Formula & System & Functional & Remark & Length of the C-H bond, charge 0 [Å] & Harmonic C-H stretching-mode wavenumber (q = 0) [cm⁻¹] & Anharmonic C-H stretch vibration wavenumber, q = 0 [cm⁻¹] & Harmonic C-D bond-stretching wavenumber, charge state q = 0 [cm⁻¹] & Anharmonic C-D stretching frequency, charge state 0 [cm⁻¹] \\
\hline
Si-site B complexed with H in the vicinity of the interface between SiO$_{2}$ and basal-plane 4H-SiC & depth 3.7 Å in the 4H-SiC, SiO$_{2}$ on Si-face (0001), interface 1 & r2SCAN & one site in one model; this method missed its lab check & 1.101 & 2926 & 2793 & 2148 & 2075 \\
C on Ga's site with added H near the interface of Al2O3 on cation-terminated In0.5Ga0.5As(001) & depth 2.9 Å in In$_{0.5}$Ga$_{0.5}$As from interface 1, upper cation-terminated In$_{0.5}$Ga$_{0.5}$As(001)/Al$_{2}$O$_{3}$ interface & r2SCAN & one site in one model; the defect moves or rebonds away from this site; this method missed its lab check & 1.094 & 3015 & 2871 & 2214 & 2136 \\